DFT results

With RPBE-D3//r2SCAN+rVV10, we obtain for Ru(EtCp)2 adsorbed on bare rutile TiO2(110) (not dissociated, surface concentration 0.87E14 cm-2) (remark: not checked against measurements; depends on the slab's thickness) an Ead (negative values indicate attraction to the surface) of -1.15 eV.

With rev-vdW-DF2, we obtain for SiH2Cl2 adsorbed on Cu(111) (remark: this method missed its lab check) an adsorption energy, with more negative values meaning stronger binding of -0.45 eV and a formation energy w.r.t. HCl(g) + SiH₄(g) + H₂(g) of -2.04 eV.

Calculations on Si2H6 adsorbed on α-cristobalite SiO2(101) with 4.9 single silanols per nm² (coverage 0.61 per nm², intact) with RPBE-D3//r2SCAN+rVV10 (remark: the same calculation in r2SCAN+rVV10 missed its lab check) yield an Ead (negative values indicate attraction to the surface) of -0.30 eV.

With optB88-vdW//rev-vdW-DF2, we obtain for F(ads) on Ru(0001) predosed with N to 5.9 atoms per nm² (surface cell area 1.02 nm²) (remark: the same calculation in rev-vdW-DF2 missed its lab check on clean surfaces) an adsorption energy, with more negative values meaning stronger binding of -3.99 eV and an adsorption energy difference from the bare surface (positive if weaker) of 0.26 eV.

With rev-vdW-DF2, we obtain for SiMe3(NHSiMe3) adsorbed on bare Co(0001) (not dissociated, surface concentration 0.68E14 cm-2) (remark: the same calculation in r2SCAN+rVV10 missed its lab check; at best metastable, as a reacted form is lower in r2SCAN+rVV10) an Ead (negative values indicate attraction to the surface) of -0.66 eV.

With RPBE//rev-vdW-DF2, we obtain for RhCp(CO)2 adsorbed on Si-terminated MnP-type RhSi(011) (axes b < a < c) (remark: the same calculation in rev-vdW-DF2 missed its lab check; some starts fell apart, so it may be short-lived) an adsorption energy, with more negative values meaning stronger binding of -0.45 eV and an E_f (vs. Rh(s), CH₄(g), H₂O(g), H₂(g)) of 10.13 eV.

Calculations on octafluorocyclobutane adsorbed on hydroxylated monoclinic HfO2(-111), with 2.3 terminal OH, 2.3 bridging OH and 2.3 H2O per nm² (not dissociated, surface concentration 0.76E14 cm-2) with HSE06-D3//r2SCAN+rVV10 (remark: not checked against measurements) yield an Ead (negative values indicate attraction to the surface) of -0.39 eV.

With rev-vdW-DF2//r2SCAN+rVV10, we obtain for HCHO adsorbed on Si(111), with one H on each top Si atom (coverage 0.87 per nm², intact) (remark: not checked against measurements) an Ead (negative values indicate attraction to the surface) of -0.14 eV.

Calculations on CH3C(CH2)CH3 adsorbed on Mo/Si-terminated tetragonal MoSi2(110) with r2SCAN+rVV10//rev-vdW-DF2 (remark: the same calculation in rev-vdW-DF2 missed its lab check) yield an adsorption energy, with more negative values meaning stronger binding of -1.30 eV and a formation energy referenced to gas-phase CH₄ and H₂ of 2.40 eV.

With r2SCAN+rVV10, we obtain for the AsH₃ adsorption complex on clean Mo(110) (not dissociated, surface concentration 0.89E14 cm-2) (remark: this method missed its lab check; at best metastable, as a reacted form is lower in r2SCAN+rVV10) an Ead (negative values indicate attraction to the surface) of -1.18 eV.

With rev-vdW-DF2//r2SCAN+rVV10, we obtain for XeF₂ on hydroxylated hexagonal La₂O₃(0001) at 10.0 OH nm⁻² (not dissociated, surface concentration 0.83E14 cm-2) (remark: not checked against measurements; one of several forms of this termination; the surface is metastable, as it has a lower form; at best metastable, as a reacted form is lower in r2SCAN+rVV10) an Ead (negative values indicate attraction to the surface) of -0.36 eV.

Calculations on SiMe3(OMe) adsorbed on amorphous Al2O3 with 7.2 OH per nm² (not dissociated, surface concentration 0.90E14 cm-2) with rev-vdW-DF2//r2SCAN+rVV10 (remark: not checked against measurements; one small patch, and a learned potential made the glass; the surface is metastable, as it has a lower form) yield an Ead (negative values indicate attraction to the surface) of -1.05 eV.